Pd4CuAg3 (I4/mmm) by r2SCAN → ρλ along the worst axis 11.6 ×10⁻¹⁶ Ω m²